Computed values

compound & symmetry & case & theory & result \\
\hline
YbGeTe3 & #162 & - & r2SCAN+rVV10 & resistivity times mean free path along worst axis 65.2 ×10⁻¹⁶ Ω m² \\
TiTa4Nb3 & Pmmm & - & r²SCAN & shear modulus 46.1 GPa; Young's modulus 127 GPa; Poisson ratio 0.38; density 12.2 g/cm³; hydrostatic bulk modulus 176 GPa; universal anisotropy index 0.02 \\
Fe2RhIr9 & #123 & - & r²SCAN & states at Fermi level with spin-orbit coupling 0.88 per eV per atom; cohesive energy with spin-orbit coupling 6.06 eV/atom \\
Mg2Ni5ZnB2 & #127 & - & r²SCAN & resistivity times mean free path along worst axis 19.2 ×10⁻¹⁶ Ω m² \\
TiMoGe & #62 & - & r²SCAN & theoretical band gap 0.00 eV \\
EuLu2Po4 & #10 & - & r2SCAN+rVV10 & states at the Fermi level 0.055 per eV per atom \\
La2YBi2 & P4/mbm & - & r2SCAN+rVV10 & formation energy -1.03 eV per atom \\
Hf2CoGe2 & C2/m & - & r²SCAN & interband ε2 (3 eV) 15; interband ε2 (5 eV) 11 \\
Sc4GaSiO & #63 & - & r²SCAN & plasma frequency 1.74 eV; rms Fermi velocity 1.90 ×10⁵ m/s; resistivity times mean free path 38.2 ×10⁻¹⁶ Ω m²; lowest plasma frequency 1.46 eV; highest plasma frequency 1.87 eV; resistivity times mean free path along best axis 31.4 ×10⁻¹⁶ Ω m² \\
Zr4PN2S & P-6m2 & - & r²SCAN & electrons per atom (filled shells, S 3p) 4.6; band centre from the Fermi level (filled shells, S 3p) -5.65 eV \\
CaY3Te4 & #65 & - & r2SCAN+rVV10 & resistivity times mean free path along worst axis 19.7 ×10⁻¹⁶ Ω m² \\
Y6C2O2N & #12 & - & r²SCAN & bulk modulus 121 GPa \\
Hg4GeS6 & #9 & - & r2SCAN+rVV10 shifted to the HSE06 gap & refractive index at 589 nm (at 35° from c) 2.84; refractive index at 589 nm (along b) 2.90; refractive index at 589 nm (at 54° from a) 2.95 \\
Pb6Sb2O13 & #44 & 121Sb nuclear gamma resonance (NGR) spectrum & r²SCAN & isomer shift against InSb (Sb) 8.05 mm/s; quadrupole coupling (Sb) -3.02 mm/s; field gradient Vzz (Sb) 6.88 ×10²¹ V/m²; field gradient's asymmetry (Sb) 0.29 \\
Tl4AlF7 & #12 & - & r2SCAN+rVV10 shifted to the HSE06 gap & onset of direct absorption at 1 per μm 4.49 eV; theoretical onset above band gap 0.31 eV; onset of direct absorption at 10 per μm 4.61 eV; direct absorption at 589 nm 0.00 per μm; efficiency of an ideal solar cell 0.5 μm thick by direct absorption 0.0 % \\
TaNb6Ge & #166 & - & r²SCAN & permittivity at 633 nm (ε1) -8.7; permittivity at 633 nm (ε2) 24 \\
Sr2Mg6Au3 & P-62m & - & r²SCAN & states at the Fermi level 0.49 per eV per atom \\
Y2GaSnGe & #59 & - & r²SCAN & width of hyperbolic range 0.00 eV; mean interband ε2 from 800 to 2500 nm 30 \\
Ni3Co3Te2O16 & #8 & - & r2SCAN+U & plasma frequency 0.85 eV; rms Fermi velocity 1.11 ×10⁵ m/s; resistivity times mean free path 81.5 ×10⁻¹⁶ Ω m²; lowest plasma frequency 0.44 eV; highest plasma frequency 1.08 eV; resistivity times mean free path along best axis 51.8 ×10⁻¹⁶ Ω m² \\
Fe2ZrGa & Pmma & - & r²SCAN & volume 15.2 Å³ per atom \\
WMo7 & R-3m & - & r²SCAN & states at the Fermi level 0.49 per eV per atom \\
Y12Fe6Sn & Im-3 & - & r²SCAN & sizes of spin moments (with spin-orbit coupling, Fe) 2.24 μB; net spin moment (with spin-orbit coupling) 8.84 μB per formula unit \\
LuScS2Cl2 & #25 & - & HSE & theoretical band gap 3.20 eV \\
AgZnIn & P4/nmm & - & r²SCAN & mean Bader charge (Ag) -0.49 e; mean Bader charge (Zn) 0.18 e; mean Bader charge (In) 0.31 e \\
YSc3Pd8Sn4 & #166 & - & r²SCAN & electrons per atom (filled shells, Sn 5s) 1.3; band centre from the Fermi level (filled shells, Sn 5s) -8.14 eV; electrons per atom (filled shells, Sn 5p) 3.0; band centre from the Fermi level (filled shells, Sn 5p) -3.33 eV \\
MgAg2Sn & P4/mmm & - & r²SCAN & nearest neighbours (Ag–Ag) 2.87 Å; nearest neighbours (Mg–Ag) 2.91 Å; nearest neighbours (Ag–Sn) 3.02 Å \\
K2Co3S4 & #69 & - & r²SCAN & hole mass (along b) 3.5 m_e; hole mass (along a) 6.7 m_e; hole mass (along c) 45 m_e \\
Ba2Ir2In3Sn & #8 & - & r²SCAN & reflectance (450 nm) 44 %; reflectance (550 nm) 46 %; reflectance (633 nm) 52 %; reflectance (650 nm) 53 % \\
BiAlAsO6 & #163 & - & r²SCAN & permittivity at 633 nm (ε1) 4.0; permittivity at 633 nm (ε2) 1.4 \\
K6Na15Tl18H & #200 & - & r²SCAN & bulk modulus 18 GPa \\
KYbFeO3 & #63 & - & r2SCAN+U & electron effective mass 13.00 electron masses \\
Ac2ZnFeO6 & #12 & - & r2SCAN+U & mean Bader basin volume (Zn) 7.8 Å³; mean Bader basin volume (Fe) 6.7 Å³; mean Bader basin volume (Ac) 19.9 Å³; mean Bader basin volume (O) 11.8 Å³ \\